Relaxed structures from a DFT study of these cases:
- W on Ga's site with added H near the interface of amorphous HfO2 on amorphous InGaZnO4
- W on Ga's site near the interface of amorphous HfO2 on amorphous InGaZnO4

They can include metastable forms and reference structures, such as a clean host or a free molecule. Learned potentials proposed many of the starting structures, and made any amorphous part.

A periodic cell (Ga19HHf40In20O160WZn20, charge +1, net moment 1 μB), relaxed in r2SCAN:
261
Lattice="11 0 0 0 11 0 0 0 26.3517" pbc="T T T"
O 7.809 1.039 0.059
O 6.003 8.386 0.102
In 1.691 9.303 0.22
O 5.131 0.082 0.441
O 4.355 5.707 0.429
Ga 0.834 4.337 0.716
O 3.405 8.265 0.659
In 9.473 2.174 0.885
O 10.319 5.576 0.876
Zn 5.194 2.017 0.996
O 0.191 7.946 1.104
O 7.571 9.768 1.527
Zn 6.959 7.542 1.611
O 7.152 5.452 1.702
In 4.802 9.573 1.814
In 9.662 9.589 1.843
O 0.724 10.284 1.829
In 1.847 1.04 1.896
O 0.726 2.853 1.99
O 1.813 5.371 1.969
Zn 7.244 0.602 2.062
O 3.619 2.155 2.182
In 3.615 6.601 2.202
Ga 8.963 5.517 2.252
O 8.779 7.474 2.284
O 6.583 2.433 2.361
Ga 0.631 6.773 2.469
O 9.259 0.806 2.573
O 9.182 3.656 2.675
O 5.329 7.76 2.786
O 3.171 10.445 2.841
Zn 2.898 3.771 2.886
Zn 6.153 4.234 2.882
O 1.966 7.826 3.122
O 4.466 4.877 3.444
O 5.811 10.877 3.369
O 10.434 5.936 3.631
Ga 1.577 9.61 3.566
Zn 4.202 0.952 3.705
In 0.077 3.854 3.799
Zn 8.047 2.501 3.853
O 10.319 9.316 3.917
O 1.196 0.621 4.066
O 7.662 6.032 4.526
In 9.109 7.636 4.502
In 10.158 0.411 4.558
O 1.971 4.022 4.588
In 5.771 7.251 4.762
Ga 6.816 10.431 4.814
O 3.651 6.819 4.941
O 7.291 8.71 4.958
O 8.12 0.794 5.124
O 6.706 3.359 5.053
O 10.225 2.623 5.215
O 3.708 1.766 5.373
O 1.99 9.398 5.44
In 3.676 4.805 5.513
Ga 7.252 4.887 5.911
In 1.975 0.672 6.047
Zn 5.377 2.222 6.09
Ga 2.969 7.995 6.124
O 5.943 0.163 6.279
O 5.661 5.73 6.354
O 9.957 7.517 6.439
O 10.947 10.792 6.473
O 4.734 8.528 6.647
Zn 0.372 8.838 6.688
Ga 7.74 1.077 7
Ga 10.668 3.043 6.952
O 0.119 4.763 7.38
O 8.322 4.987 7.427
Ga 4.835 10.206 7.385
O 3.36 4.385 7.528
Ga 9.825 6.09 7.535
O 1.847 7.4 7.451
O 1.013 1.919 7.638
O 3.088 10.76 7.626
O 6.475 2.3 7.691
Zn 5.628 7.128 7.735
O 9.188 2.226 7.777
O 8.433 10.591 7.809
Zn 1.825 5.527 8.003
In 10.325 0.378 8.411
O 7.115 7.618 8.849
O 0.589 9.496 8.815
In 7.811 3.509 8.945
O 5.555 10.474 9.029
Zn 2.135 2.19 9.135
Ga 4.281 4.484 9.203
O 4.539 6.414 9.173
Ga 2.374 9.986 9.15
O 10.254 6.626 9.311
Zn 5.515 1.383 9.441
In 7.479 9.575 9.397
O 3.998 2.632 9.584
O 6.133 4.539 9.945
O 3.621 8.831 9.862
O 2.46 5.278 10.021
Ga 0.124 8.122 9.956
O 2.277 0.384 10.303
O 7.072 2.096 10.338
O 10.085 0.895 10.395
Ga 3.227 7.027 10.405
In 6.329 6.591 10.525
O 9.074 3.994 10.617
Ga 9.694 5.702 10.842
O 1.442 2.659 10.941
O 1.559 7.741 11.069
O 9.877 8.822 11.132
Ga 4.644 9.793 11.111
In 8.158 0.532 11.219
Zn 0.687 0.713 11.449
O 5.078 0.512 11.48
O 6.127 8.688 11.514
In 3.474 1.794 11.636
Ga 1.774 4.336 11.571
O 8.215 6.507 11.599
H 10.494 9.389 11.71
Zn 6.724 3.341 11.771
O 0.135 5.251 11.905
O 4.53 6.647 11.855
O 3.586 3.891 12.111
In 9.841 3.152 12.437
In 8.192 8.558 12.458
O 3.363 9.212 12.602
O 0.57 9.995 12.599
O 7.994 2.101 12.853
Ga 4.339 5.24 13.026
W 1.633 8.378 13.03
O 8.424 10.528 13.103
O 10.946 1.573 13.173
O 6.182 4.551 13.151
Zn 5.397 7.973 13.278
O 0.024 7.522 13.431
O 2.904 0.987 13.489
O 1.382 3.897 13.539
O 2.406 6.606 13.632
Zn 7.875 5.788 13.666
O 9.511 4.62 13.93
O 7.195 7.548 13.9
Zn 10.366 10.76 13.88
Hf 0.503 5.643 14.155
Zn 3.465 10.289 14.354
Hf 1.555 2.092 14.456
Hf 7.674 0.938 14.655
O 4.42 5.512 14.873
O 4.629 8.443 14.95
O 1.953 8.841 14.974
O 5.841 2.18 15.077
Hf 5.862 4.18 15.326
O 9.312 0.014 15.457
O 6.562 10.597 15.551
O 0.924 0.374 15.657
O 7.456 5.25 15.664
Hf 3.24 7.093 15.717
O 8.602 2.42 15.76
O 2.97 2.722 15.828
O 0.229 2.927 15.836
O 10.33 6.031 15.81
O 1.765 5.562 15.969
Hf 9.28 4.309 16.136
O 3.983 10.72 16.17
Hf 4.564 1.521 16.566
Hf 5.667 9.196 16.633
Hf 10.243 1.306 16.703
Hf 1.026 9.668 16.828
O 7.238 7.99 17.067
O 5.464 4.121 17.247
O 10.539 8.213 17.171
O 2.085 7.842 17.285
Hf 1.806 3.484 17.407
O 4.554 7.422 17.355
Hf 0.496 6.414 17.484
O 10.843 4.335 17.656
O 8.335 4.681 17.923
O 10.443 10.613 17.886
Hf 6.828 6.054 18.025
O 5.82 1.421 18.07
Hf 8.848 8.747 18.204
O 2.245 10.287 18.232
O 3.444 2.403 18.288
O 0.998 1.928 18.359
O 9.294 1.992 18.361
O 2.06 5.21 18.608
O 5.126 9.753 18.591
O 7.878 10.442 18.608
Hf 3.395 8.532 18.986
Hf 5.217 3.26 19.179
O 8.051 7.136 19.224
Hf 9.782 3.792 19.333
O 10.516 6.12 19.342
O 5.736 5.363 19.526
Hf 2.487 0.874 19.621
Hf 9.537 0.426 19.686
Hf 6.207 0.177 19.78
O 1.536 7.831 19.768
O 9.85 8.963 19.997
O 6.808 2.559 20.188
O 4.495 1.274 20.348
Hf 1.314 5.801 20.41
O 8.55 4.774 20.516
O 0.442 0.214 20.56
O 4.176 7.593 20.575
O 2.917 9.975 20.565
O 0.388 4.017 20.692
O 9.612 2.222 20.822
O 4.143 3.861 20.784
Hf 9.188 6.663 20.945
O 7.992 0.19 20.978
Hf 0.664 9.168 21.085
O 2.21 2.022 21.311
O 5.908 9.881 21.465
Hf 4.598 5.755 21.563
Hf 7.506 3.543 21.782
O 0.068 7.009 21.796
Hf 0.33 2.232 21.884
O 7.86 7.82 21.879
O 2.49 5.96 22.005
O 6.441 5.225 22.211
Hf 4.085 9.232 22.235
Hf 4.067 2.345 22.302
Hf 7.823 9.772 22.428
O 2 8.708 22.59
O 10.019 9.569 22.561
O 3.957 0.222 22.814
O 6.088 2.437 22.878
O 8.863 5.568 22.855
O 5.005 7.38 23.053
O 4.079 4.298 23.198
O 8.632 2.877 23.338
O 0.563 0.802 23.438
O 0.341 3.393 23.519
Hf 7.176 6.702 23.547
Hf 1.461 6.982 23.479
O 8.453 0.071 24.035
O 7.173 8.73 24.124
O 3.199 2.115 24.264
Hf 9.621 4.409 24.394
Hf 10.34 10.416 24.391
O 6.061 0.292 24.538
O 3.893 9.261 24.489
Hf 7.205 2.009 24.621
O 0.023 6.017 24.602
O 2.888 6.345 24.717
Hf 4.063 0.239 24.848
O 5.823 5.815 24.854
O 0.55 8.617 24.878
Hf 1.152 2.056 24.996
Hf 3.951 4.349 25.165
O 8.423 6.319 25.251
Hf 4.528 7.421 25.308
O 5.51 3.039 25.708
O 8.183 3.597 25.692
Hf 7.206 10.014 25.787
O 10.735 0.8 25.908
O 10.702 3.329 25.927
Hf 10.089 7.262 25.885
O 9.245 9.236 25.911
O 2.213 3.681 25.997
O 2.327 0.385 26.093
Zn 6.816 4.885 26.249

A periodic cell (Ga19HHf40In20O160WZn20, charge +4), relaxed in r2SCAN:
261
Lattice="11 0 0 0 11 0 0 0 26.3517" pbc="T T T"
O 7.925 1.064 0.066
O 6.076 8.421 0.117
In 1.736 9.308 0.28
O 4.434 5.726 0.449
O 5.202 0.123 0.517
Ga 0.842 4.359 0.72
O 3.463 8.269 0.692
O 10.337 5.587 0.843
In 9.574 2.156 0.934
Zn 5.237 2.071 1.03
O 0.208 7.948 1.139
O 7.641 9.794 1.531
O 7.192 5.451 1.639
Zn 6.984 7.514 1.599
In 1.878 1.055 1.923
In 9.696 9.548 1.88
In 4.856 9.582 1.857
O 0.74 10.293 1.867
O 0.726 2.851 1.979
O 1.833 5.383 1.988
Zn 7.267 0.611 2.069
O 3.646 2.18 2.207
Ga 8.997 5.519 2.216
In 3.64 6.611 2.212
O 8.778 7.461 2.322
O 6.599 2.429 2.412
Ga 0.667 6.794 2.515
O 9.207 3.675 2.643
O 9.247 0.867 2.658
Zn 6.178 4.252 2.803
O 5.367 7.748 2.785
O 3.205 10.466 2.839
Zn 2.933 3.8 2.892
O 2.012 7.838 3.157
O 5.849 10.86 3.413
O 4.521 4.893 3.462
O 10.454 5.94 3.639
Ga 1.623 9.633 3.574
Zn 4.249 0.969 3.705
Zn 8.116 2.48 3.849
In 0.09 3.86 3.78
O 10.323 9.284 3.942
O 1.209 0.64 4.075
In 9.103 7.602 4.526
In 10.166 0.392 4.556
O 1.982 4.019 4.592
O 7.651 5.966 4.553
In 5.803 7.136 4.728
Ga 6.812 10.36 4.867
O 3.708 6.805 4.982
O 7.262 8.631 5.039
O 6.815 3.229 5.125
O 8.143 0.663 5.227
O 10.204 2.655 5.192
O 3.729 1.763 5.39
O 2.063 9.451 5.434
In 3.66 4.775 5.532
Ga 7.273 4.798 5.926
In 2 0.659 6.04
Zn 5.411 2.188 6.068
Ga 2.994 8.018 6.104
O 5.932 0.101 6.351
O 5.628 5.552 6.382
O 10.945 10.738 6.429
O 9.906 7.527 6.487
Zn 0.389 8.796 6.681
O 4.707 8.506 6.776
Ga 10.663 3.098 6.914
Ga 7.672 1.035 7.033
O 8.328 4.942 7.446
O 1.82 7.443 7.383
O 0.073 4.787 7.51
Ga 4.771 10.203 7.459
O 1.003 1.939 7.577
O 3.281 4.385 7.582
Ga 9.766 6.122 7.606
O 9.178 2.203 7.69
Zn 5.557 7.006 7.676
O 3.043 10.771 7.721
O 6.414 2.276 7.75
Zn 1.779 5.625 8.051
O 8.347 10.663 8.074
In 10.342 0.407 8.284
O 7.13 7.348 8.729
O 0.481 9.561 8.797
In 7.891 3.42 8.908
Zn 2.172 2.277 9.03
Ga 4.479 4.389 9.021
O 5.545 10.427 9.117
O 4.543 6.3 9.214
In 7.375 9.296 9.221
Ga 2.248 10 9.231
O 10.104 6.76 9.39
Zn 5.5 1.371 9.51
O 4.006 2.68 9.628
O 6.202 4.448 9.919
Ga 10.64 8.463 10.008
O 3.487 8.831 9.967
O 2.117 5.691 10.076
O 10.083 0.994 10.215
O 2.207 0.478 10.301
O 7.181 1.928 10.279
Ga 3.283 7.051 10.405
In 6.344 6.523 10.514
O 9.069 9.229 10.639
O 8.926 4.026 10.713
O 1.388 2.852 10.796
Ga 9.595 5.737 10.85
O 6.268 8.787 11.125
Ga 4.678 9.867 11.094
O 1.065 8.202 11.157
In 8.424 0.68 11.299
Zn 0.614 1.029 11.306
Ga 1.647 4.529 11.446
O 4.989 0.638 11.492
Zn 6.828 3.357 11.645
In 3.345 1.887 11.675
O 8.151 6.543 11.69
O 4.56 6.654 11.867
O 10.988 5.269 11.978
O 3.314 3.988 12.191
In 8.013 8.565 12.418
In 9.751 3.33 12.616
O 3.703 9.293 12.673
O 0.593 10.216 12.697
O 7.899 2.143 12.861
O 10.678 1.554 12.992
Ga 4.448 5.144 12.957
W 1.22 8.312 13.049
O 8.175 10.546 13.003
H 1.302 10.839 13.043
O 6.21 4.49 13.109
O 2.051 6.69 13.163
O 2.424 1.001 13.374
Zn 5.053 8.048 13.359
O 10.605 7.681 13.474
O 0.956 3.848 13.783
Zn 7.622 5.921 13.843
O 6.871 7.688 13.877
Zn 10.028 10.887 13.904
O 9.27 4.803 13.985
Hf 0.349 5.681 14.197
Zn 3.402 10.357 14.253
Hf 7.131 1.032 14.502
Hf 1.185 2.037 14.619
O 5.279 2.054 14.716
O 1.716 8.967 14.686
O 4.438 5.359 14.789
O 4.458 8.308 15.236
Hf 5.902 3.907 15.325
O 8.625 0.025 15.401
O 0.407 0.234 15.493
O 10.363 2.555 15.592
O 7.665 2.686 15.587
O 5.882 10.766 15.619
O 1.777 5.919 15.702
O 7.286 5.319 15.862
O 10.253 5.974 15.883
O 2.487 2.568 16.015
Hf 9.2 4.193 16.09
Hf 3.673 6.735 16.118
O 3.153 10.849 16.071
Hf 4.457 1.332 16.549
Hf 9.752 0.97 16.688
Hf 5.876 9 16.659
Hf 1.351 9.806 16.79
O 7.62 8.163 16.924
O 4.954 3.511 16.976
O 10.85 8.271 17.118
O 2.481 7.972 17.278
O 0.144 4.192 17.414
Hf 0.62 6.393 17.38
O 5.204 7.002 17.366
Hf 2.014 3.399 17.788
O 8.645 4.668 17.902
Hf 7.146 6.091 17.91
O 10.651 10.64 17.886
O 5.835 1.223 18.02
Hf 9.153 8.82 18.185
O 9.369 2.03 18.315
O 3.478 2.072 18.395
O 2.28 5.342 18.422
O 2.308 10.338 18.429
O 5.228 9.557 18.479
O 8.14 10.56 18.481
O 1.031 2.166 18.965
O 6.117 4.921 19.033
Hf 5.349 3.072 19.11
Hf 3.439 8.552 19.127
O 10.744 6.057 19.246
O 8.307 7.194 19.161
Hf 10.138 3.773 19.251
Hf 9.763 0.469 19.745
O 1.517 7.986 19.739
Hf 6.398 0.188 19.794
Hf 2.622 0.815 19.836
O 9.964 9.143 20.018
O 6.948 2.359 20.146
O 3.84 6.909 20.237
O 4.666 1.197 20.444
O 8.777 4.685 20.428
Hf 1.62 5.999 20.365
O 0.627 0.188 20.701
O 0.644 4.17 20.709
O 3.236 9.881 20.664
O 9.812 2.267 20.789
O 4.371 3.819 20.753
Hf 9.349 6.555 20.906
O 8.169 0.146 20.957
Hf 0.678 9.176 21.212
O 6.037 9.837 21.436
O 2.399 2.032 21.487
Hf 7.663 3.511 21.68
O 0.186 7.042 21.744
Hf 4.565 5.648 21.761
O 8.044 7.779 21.838
Hf 0.506 2.389 21.897
O 6.542 5.218 22.079
O 2.473 5.826 22.162
Hf 4.246 2.333 22.368
Hf 4.227 9.34 22.426
Hf 7.959 9.716 22.408
O 2.149 8.692 22.62
O 10.123 9.525 22.63
O 8.952 5.528 22.786
O 4.115 0.272 22.926
O 6.263 2.457 22.872
O 5.044 7.405 22.92
O 8.803 2.862 23.244
O 4.176 4.257 23.251
O 0.617 0.867 23.468
Hf 7.27 6.685 23.476
Hf 1.539 6.979 23.53
O 0.488 3.467 23.557
O 8.537 0.084 24.018
O 7.207 8.732 24.075
O 3.316 2.139 24.364
Hf 9.706 4.418 24.361
Hf 10.431 10.458 24.437
O 6.152 0.336 24.608
Hf 7.394 1.983 24.566
O 0.088 6.038 24.606
O 4.019 9.303 24.572
O 5.881 5.875 24.806
O 2.978 6.369 24.75
O 0.63 8.648 24.918
Hf 4.161 0.299 24.99
Hf 1.23 2.07 25.026
Hf 3.991 4.351 25.24
O 8.5 6.35 25.164
Hf 4.611 7.437 25.363
O 8.221 3.631 25.567
O 5.565 3.113 25.776
Hf 7.294 10.025 25.79
O 10.736 3.321 25.92
Hf 10.14 7.279 25.872
O 9.298 9.246 25.898
O 10.831 0.796 25.958
O 2.254 3.714 26.047
O 2.393 0.388 26.155
Zn 6.839 4.85 26.191

A periodic cell (Ga19HHf40In20O160WZn20, charge +3, net moment 1 μB), relaxed in r2SCAN:
261
Lattice="11 0 0 0 11 0 0 0 26.3517" pbc="T T T"
O 7.929 1.06 0.068
O 6.083 8.41 0.11
In 1.745 9.306 0.277
O 4.446 5.722 0.441
O 5.207 0.119 0.515
Ga 0.851 4.343 0.742
O 3.475 8.27 0.686
In 9.582 2.136 0.945
O 10.346 5.577 0.851
Zn 5.246 2.068 1.03
O 0.223 7.943 1.137
O 7.642 9.784 1.527
Zn 6.997 7.505 1.595
O 7.205 5.436 1.655
In 1.895 1.044 1.931
In 4.874 9.575 1.851
In 9.708 9.556 1.876
O 0.762 10.284 1.88
O 0.747 2.845 2.013
O 1.85 5.377 1.993
Zn 7.274 0.602 2.062
O 3.661 2.172 2.218
Ga 9.009 5.503 2.23
In 3.658 6.604 2.202
O 8.8 7.457 2.304
O 6.62 2.423 2.408
Ga 0.681 6.786 2.51
O 9.273 0.827 2.65
O 9.228 3.657 2.679
O 5.381 7.743 2.787
Zn 2.947 3.791 2.911
Zn 6.203 4.244 2.852
O 3.227 10.447 2.857
O 2.026 7.83 3.155
O 5.868 10.86 3.423
O 4.531 4.896 3.473
O 10.472 5.929 3.639
Ga 1.647 9.616 3.594
Zn 4.26 0.954 3.712
In 0.109 3.851 3.828
Zn 8.115 2.463 3.859
O 10.34 9.282 3.949
O 1.238 0.608 4.101
O 7.681 5.977 4.529
In 9.118 7.604 4.508
In 10.189 0.382 4.571
O 2.011 4.016 4.613
In 5.81 7.175 4.745
Ga 6.841 10.379 4.875
O 3.707 6.818 5.001
O 7.292 8.65 5.021
O 6.787 3.286 5.085
O 8.159 0.712 5.216
O 10.234 2.602 5.225
O 3.75 1.741 5.394
In 3.704 4.792 5.548
O 2.053 9.406 5.48
Ga 7.284 4.832 5.915
Zn 5.436 2.194 6.043
In 2.019 0.653 6.07
Ga 3.011 7.992 6.176
O 5.983 0.113 6.374
O 5.685 5.655 6.373
O 9.963 7.488 6.449
O 10.956 10.75 6.465
Zn 0.398 8.797 6.646
O 4.735 8.526 6.78
Ga 10.673 2.998 6.961
Ga 7.739 1.015 7.057
O 0.14 4.715 7.364
O 8.348 4.931 7.438
O 1.839 7.369 7.444
Ga 9.847 6.041 7.511
Ga 4.844 10.202 7.484
O 3.371 4.364 7.577
O 1.012 1.872 7.676
O 6.477 2.296 7.706
Zn 5.638 7.06 7.73
O 3.127 10.829 7.713
O 9.206 2.17 7.828
Zn 1.823 5.512 7.995
O 8.404 10.567 7.979
In 10.36 0.333 8.376
O 7.161 7.512 8.812
O 0.624 9.476 8.769
In 7.816 3.484 8.948
Zn 2.126 2.188 9.183
Ga 4.263 4.527 9.243
O 4.553 6.438 9.225
Ga 2.349 10.018 9.196
O 5.569 10.561 9.167
Zn 5.476 1.529 9.32
O 10.301 6.521 9.295
In 7.519 9.405 9.446
O 3.971 2.677 9.731
Ga 0.084 8.095 9.863
O 3.613 8.876 9.889
O 6.131 4.53 10.001
O 2.463 5.335 10.041
O 7.026 2.045 10.338
O 2.256 0.411 10.361
O 10.03 0.425 10.417
Ga 3.226 7.086 10.453
In 6.344 6.617 10.556
O 9.562 8.904 10.625
O 8.988 3.915 10.691
H 9.843 9.89 10.669
Ga 9.646 5.627 10.799
O 1.346 2.696 10.938
Ga 4.789 9.934 10.904
O 1.474 7.8 11.03
In 8.093 0.594 11.342
O 6.182 8.758 11.319
Zn 0.661 0.713 11.48
Ga 1.697 4.39 11.504
O 8.24 6.518 11.559
Zn 6.736 3.426 11.725
In 3.417 1.839 11.776
O 4.994 0.463 11.867
O 0.065 5.209 11.9
O 4.548 6.715 11.898
O 3.349 3.948 12.312
In 9.816 3.236 12.591
O 3.141 9.235 12.574
O 0.438 9.901 12.637
In 8.782 8.288 12.68
O 7.851 2.088 12.884
O 8.388 10.306 12.949
O 10.698 1.455 13.019
Ga 4.346 5.27 13.03
W 1.528 8.487 12.989
O 6.121 4.532 13.201
Zn 5.555 8.176 13.171
O 2.139 6.655 13.328
O 10.689 7.547 13.291
O 2.535 1.02 13.473
O 0.892 3.796 13.764
Zn 7.614 5.802 13.844
O 9.252 4.723 13.928
O 7.244 7.638 13.889
Zn 10.001 10.822 13.902
Hf 0.352 5.737 14.116
Zn 3.563 10.439 14.23
Hf 7.005 1.216 14.579
Hf 1.145 1.969 14.581
O 5.158 2.219 14.778
O 4.592 8.64 14.786
O 1.775 8.723 14.84
O 4.39 5.596 14.857
O 8.437 0.115 15.424
O 0.286 0.153 15.447
Hf 5.721 4.071 15.437
O 10.282 2.518 15.583
O 7.54 2.826 15.631
Hf 3.29 7.211 15.615
O 5.718 10.927 15.622
O 1.717 5.881 15.727
O 10.211 5.993 15.813
O 7.221 5.381 15.909
O 2.392 2.487 16.041
Hf 9.211 4.203 16.042
O 3.074 10.792 16.098
Hf 4.323 1.373 16.556
Hf 5.778 9.124 16.649
Hf 9.653 0.959 16.688
Hf 1.249 9.812 16.809
O 4.695 3.568 17.023
O 7.443 8.155 17.033
O 10.672 8.274 17.126
O 4.63 7.526 17.166
O 2.202 7.943 17.261
O 0.118 4.206 17.369
Hf 0.554 6.413 17.36
Hf 2.007 3.442 17.776
O 8.687 4.716 17.885
Hf 7.252 6.094 17.901
O 10.613 10.682 17.895
O 5.781 1.33 18.006
Hf 9.073 8.854 18.225
O 9.341 2.058 18.316
O 3.395 2.037 18.43
O 2.242 10.317 18.441
O 2.187 5.328 18.519
O 5.223 9.709 18.518
O 8.101 10.629 18.45
O 6.015 5.007 18.858
O 0.973 2.314 19.03
Hf 3.445 8.488 18.979
Hf 5.287 3.121 19.089
Hf 10.162 3.779 19.242
O 8.327 7.212 19.209
O 10.713 6.052 19.262
Hf 6.344 0.223 19.762
Hf 9.732 0.501 19.751
O 1.535 7.975 19.759
Hf 2.609 0.779 19.868
O 9.944 9.224 20.011
O 6.903 2.439 20.131
O 3.927 6.977 20.22
O 8.73 4.68 20.39
Hf 1.57 5.996 20.373
O 4.647 1.223 20.462
O 3.239 9.863 20.62
O 0.616 0.225 20.704
O 4.347 3.862 20.742
O 9.771 2.283 20.81
O 0.539 4.227 20.83
O 8.125 0.174 20.944
Hf 9.347 6.515 20.929
Hf 0.691 9.191 21.184
O 6.033 9.841 21.43
O 2.386 2.056 21.493
Hf 7.676 3.509 21.681
Hf 4.56 5.69 21.744
O 0.161 7.078 21.761
O 8.062 7.775 21.85
Hf 0.488 2.402 21.897
O 6.536 5.234 22.051
O 2.484 5.883 22.15
Hf 4.236 2.355 22.36
Hf 4.22 9.35 22.37
Hf 7.956 9.724 22.39
O 2.127 8.727 22.622
O 10.121 9.55 22.616
O 8.935 5.484 22.787
O 4.1 0.276 22.909
O 6.258 2.473 22.879
O 5.041 7.415 22.938
O 4.164 4.275 23.244
O 8.807 2.845 23.267
O 0.616 0.865 23.476
Hf 7.267 6.684 23.474
Hf 1.531 7.009 23.528
O 0.485 3.454 23.587
O 8.529 0.078 24.02
O 7.21 8.734 24.067
O 3.318 2.143 24.361
Hf 9.708 4.406 24.377
Hf 10.428 10.455 24.425
O 6.149 0.338 24.604
Hf 7.387 1.99 24.571
O 0.081 6.043 24.597
O 4.014 9.305 24.557
O 5.882 5.869 24.799
O 2.966 6.382 24.756
O 0.628 8.647 24.919
Hf 4.161 0.292 24.972
Hf 1.231 2.063 25.031
Hf 3.986 4.352 25.231
O 8.501 6.353 25.16
Hf 4.612 7.445 25.336
O 8.216 3.636 25.58
O 5.562 3.113 25.778
Hf 7.296 10.02 25.78
O 10.736 3.309 25.947
Hf 10.14 7.274 25.878
O 9.301 9.242 25.901
O 10.838 0.783 25.967
O 2.256 3.708 26.053
O 2.405 0.386 26.161
Zn 6.821 4.849 26.205
